Computed values

We ran DFT-LDA on tetragonal CoFe2Ni (space group P4mm, no. 99) (remark: doubtful: it includes the strain energy of another functional's geometry) and found that its energy of formation is 0.10 eV/atom.

We ran DFT (PBEsol) on orthorhombic ThAu (space group Cmcm, no. 63) (+1.5% biaxial strain in the (001) plane) and found that its volume is 25.4 Å³/atom.

We ran DFT-LDA on orthorhombic GaAl5As6 (space group Pmm2, no. 25) (+2% uniaxial strain along [010], other dimensions held) and found that its calculated band gap is 1.21 eV.

We ran MEAM (force field) on orthorhombic Co2Ni5 (space group Immm, no. 71) and found that its lowest optical phonon at the zone centre (negative if imaginary) is 100.2 cm⁻¹.

We ran DFT-LDA on B1 zinc oxide (remark: doubtful: it includes the strain energy of another functional's geometry) and found that its energy relative to the wurtzite structure is 105.0 meV/atom.

We ran rev-vdW-DF2 on a sheet of GeTe and found that its electron affinity is 3.55 eV.

When cubic Cs2AuInBr6 (space group Fm-3m, no. 225) is calculated with PBE+D3(BJ), the volume is 33.6 Å³/atom.

When rhombohedral AgGaOSe (space group R3m, no. 160) is calculated with DFT (PBE) (remark: doubtful), the mean Fermi velocity is 4.431 10⁵ m/s.